We ran r²SCAN+rVV10 on Pd2AuTe6 in P-31m and found that its magnetic moment is 0.00 μB per atom.
We ran r2SCAN meta-GGA on intermetallic Mg₇Pt₂Au₂ in Imm2 and found that its magnetic moment is 0.00 μB per atom.
When intermetallic Pt₇Al in Fm3̄m is calculated with r2SCAN meta-GGA, the magnetic moment is 0.00 μB per atom.
When palladium germanide (Pd₈Ge₃) in P3̄ is calculated with r2SCAN meta-GGA, the magnetic moment is 0.00 μB per atom.
We ran r²SCAN+rVV10 on thallium nickel sulfide (TlNiS) in P2₁/c and found that its magnetic moment is 0.00 μB per atom.
When rubidium titanium oxide (Rb₂TiO₃) in Cmce is calculated with r2SCAN meta-GGA, the magnetic moment is 0.00 μB per atom.
We ran r2SCAN meta-GGA on intermetallic Sc₂MgCu₃ in P3̄m1 and found that its magnetic moment is 0.00 μB per atom.
When lithium nickel antimonide (LiNiSb₂) in P3̄m1 is calculated with r2SCAN meta-GGA, the magnetic moment is 0.00 μB per atom.
We ran r2SCAN meta-GGA on Ta2NbS6 in Cmcm and found that its magnetic moment is 0.00 μB per atom.
When calcium lanthanum scandium oxide (CaLa₈Sc₇O₂₄) in P1̄ is calculated with GGA-PBEsol, the magnetic moment is 0.00 μB per atom.
We ran r²SCAN+rVV10 on cadmium indium selenide (Cd₃In₂Se₆) in R3 and found that its magnetic moment is 0.00 μB per atom.
When zinc hafnium oxide (Zn₂HfO₄) in P4₁22 is calculated with r2SCAN meta-GGA, the magnetic moment is 0.00 μB per atom.
When intermetallic CaCu₅In in Pnma is calculated with r2SCAN meta-GGA, the magnetic moment is 0.00 μB per atom.
We ran r2SCAN meta-GGA on Cu₂ZnSiSe₂S₂ in C2 and found that its magnetic moment is 0.00 μB per atom.
When potassium copper niobium selenide (K₂CuNbSe₄) in Fddd is calculated with r²SCAN+rVV10, the magnetic moment is 0.00 μB per atom.
We ran r2SCAN meta-GGA on cadmium iridium oxide (Cd₂Ir₂O₇) in Fd3̄m (remark: the magnetic order is undecided) and found that its magnetic moment is 0.08 μB per atom.
When NbMo2Re in Immm is calculated with r2SCAN meta-GGA, the magnetic moment is 0.00 μB per atom.
We ran r2SCAN meta-GGA on molybdenum cobalt boride (MoCoB) in Pnma and found that its magnetic moment is 0.00 μB per atom.
We ran r²SCAN+rVV10 on intermetallic MnNi₇ in Fm3̄m and found that its magnetic moment is 1.07 μB per atom.
We ran r2SCAN meta-GGA on TlSr12Cu11Sc12Se36 in Imm2 and found that its magnetic moment is 0.00 μB per atom.
We ran r²SCAN+rVV10 on BiCoS in P213 and found that its magnetic moment is 0.00 μB per atom.
We ran r²SCAN+rVV10 on barium titanium nitride (Ba₇TiN₆) in Pbcn and found that its magnetic moment is 0.00 μB per atom.
When nickel vanadium oxide (Ni₃V₂O₈) in Cmce is calculated with r2SCAN meta-GGA (remark: the magnetic order is undecided), the magnetic moment is 0.15 μB per atom.
When ZnZr6N3 in P21/m is calculated with r2SCAN meta-GGA, the magnetic moment is 0.00 μB per atom.